Task: estimate the r2SCANh result for CaWO4 [I41/a].
Answer: heat of formation -2.85 eV per atom
In experiments on CaWO4 (I41/a), the formation enthalpy is -392.5 kcal/mol (298 K).

Task: estimate the r2SCAN+U result for monoclinic Ag₂V₂O₇ (silver vanadium oxide) [C2/c].
Answer: heat of formation -1.54 eV per atom

Q: What does r2SCAN meta-GGA give for Li2MgTiO4 [I-4m2]?
A: The heat of formation is -2.87 eV per atom.

Q: What does r2SCANh give for BaY2(SeO3)4 [P-1]?
A: The heat of formation is -2.02 eV per atom.

Task: estimate the r2SCAN+rVV10 result for monoclinic LiLa(CO₃)₂ [C2/c].
Answer: heat of formation -2.38 eV per atom

Task: estimate the r2SCAN+rVV10 result for monoclinic NaTlS₃ (sodium thallium sulfide) [Cm].
Answer: heat of formation -0.51 eV per atom

Q: What does r2SCAN meta-GGA give for monoclinic ScHf₃Si₄ (scandium hafnium silicide) [Pm]?
A: The heat of formation is -0.85 eV per atom.

Task: estimate the r2SCAN meta-GGA result for orthorhombic LiAg₃O₄ (lithium silver oxide) [Cmmm].
Answer: heat of formation -0.51 eV per atom

Task: estimate the r2SCAN+rVV10 result for 1T-FeCl2 [P-3m1].
Answer: heat of formation -1.15 eV per atom
In experiments on FeCl2 (R-3m), the formation enthalpy is -341.79 kJ/mol (298.15 K).

Task: estimate the r2SCAN meta-GGA result for In5P3Te3 [Cm].
Answer: heat of formation -0.39 eV per atom

Task: estimate the r2SCAN meta-GGA result for orthorhombic TlCu₂TaS₄ (thallium copper tantalum sulfide) [Ama2].
Answer: heat of formation -0.76 eV per atom

Q: What does r2SCAN meta-GGA give for cubic YNi₇O₁₂ (yttrium nickel oxide) [Im3̄]?
A: The heat of formation is -1.40 eV per atom.

Q: What does PBE0 give for monoclinic Y₂O₂(O₂) [C2/m]?
A: The heat of formation is -3.09 eV per atom.

Task: estimate the r2SCAN+rVV10 result for tetragonal AgCd₂GaTe₄ (silver cadmium gallium telluride) [I4̄2m].
Answer: heat of formation -0.40 eV per atom

Q: What does HSE06 hybrid DFT give for tetragonal AgAl₃As₂Se₂ [P4̄m2]?
A: The heat of formation is -0.67 eV per atom.

Q: What does r2SCAN meta-GGA give for orthorhombic ThRe₂Si₂ (thorium rhenium silicide) [Imma]?
A: The heat of formation is -0.60 eV per atom.

Task: estimate the r2SCAN meta-GGA result for La2Pt3Si [P21/m].
Answer: heat of formation -1.20 eV per atom

Task: estimate the r2SCAN meta-GGA result for tetragonal LaMnFeGe₂ (lanthanum manganese iron germanide) [I4̄m2].
Answer: heat of formation -0.53 eV per atom

Task: estimate the r2SCAN meta-GGA result for hexagonal Ni₂ZrGe (nickel zirconium germanide) [P6₃/mmc].
Answer: heat of formation -0.64 eV per atom

Task: estimate the r2SCAN+U result for monoclinic CuNiV₄O₁₂ (copper nickel vanadium oxide) [C2].
Answer: heat of formation -2.04 eV per atom

Task: estimate the r2SCAN meta-GGA result for rhombohedral SmThN₂ (samarium thorium nitride) [R3̄m].
Answer: heat of formation -1.77 eV per atom

Task: estimate the r2SCAN meta-GGA result for hexagonal Mg₂Ga intermetallic [P6̄2c].
Answer: heat of formation -0.15 eV per atom
In the lab, Mg2Ga (P-62c) shows a formation enthalpy of -35.1 kJ/mol, or -0.12126 eV/atom (referred to solid Mg and solid Ga).

Task: estimate the HSE06 hybrid DFT result for monoclinic disilver carbonate [P2₁/m].
Answer: heat of formation -0.79 eV per atom
Measurements on it find a formation enthalpy of -119.5 kcal/mol (298 K).

Q: What does r2SCAN meta-GGA give for tetragonal Cu₂GaAlSe₄ (copper gallium aluminum selenide) [I4̄]?
A: The heat of formation is -0.67 eV per atom.